{"formula": "amorphous InGaZnO4", "case": "O atom (bonded to 1 In and 2 Ga; to 1 In and 3 Ga without the defect; 1.86 Å from the defect) at an O vacancy holding one H (charge +1; as H on metal; the missing O was bonded to 2 Ga and 1 Zn; nearest metals Zn at 2.2 Å, Ga at 2.2 Å, Ga at 2.4 Å, Zn at 2.8 Å and Ga at 3.2 Å)", "xc": "r2SCAN meta-GGA", "remark": "such values missed their lab check; a learned potential made the glass", "C_Q (e²qQ/h) of ¹⁷O [MHz]": -4.67, "ηQ": 0.85}